Calculations on the reaction OH* + aniline → NHPh* + H2O on amorphous Al2O3 surface with an OH density of 7.2 nm⁻² (A = 1.11 nm², P = 10 Pa) with transition-state theory on r²SCAN+rVV10 (remark: this method missed its lab check on sticking probabilities; one patch of a glass that a learned potential made; the slab has a lower form) yield an Arrhenius Ea of the reaction from the adsorbed state at 250 °C of 1.44 eV, a log10 of the prefactor of the reaction from the adsorbed state in s⁻¹ at 250 °C of 12.6, a log k (base 10, k in s⁻¹) for the surface reaction from the adsorbed state at 250 °C of -1.3, a log10 of the reverse rate constant in s⁻¹ at 250 °C of 8.5 and a log10 of the reaction probability per surface collision at 250 °C of -6.7. Calculations on the reaction N-H* + WF6 → N-WF5* + HF at a full inhibitor layer of acetic acid (bound by AcOH + NH2* → C2H3O2* + NH3; 4.3 per nm²) on amorphous Si3N4 with 4.3 NH2 and 4.3 NH per nm² (1.16 nm² cell, gas at 10 Pa) with transition-state theory on rev-vdW-DF2//r²SCAN+rVV10 (remark: not checked against measurements; its edge-sharing tetrahedra may be unusually reactive; one patch of a glass that a learned potential made; the slab has a lower form; with estimated vibrations) yield an Arrhenius Ea of the reaction from the adsorbed state at 400 °C of 1.19 eV, a log k (base 10, k in s⁻¹) for the surface reaction from the adsorbed state at 400 °C of 2.5, a log10 of the reverse rate constant in s⁻¹ at 400 °C of 2.7, an Arrhenius activation energy of the gaseous product's desorption step, 400 °C of 0.35 eV, a log10 k_des (k_des in s⁻¹) for the gaseous product at 400 °C of 12.7 and a log10 of the reaction probability per surface collision at 400 °C of -11.3.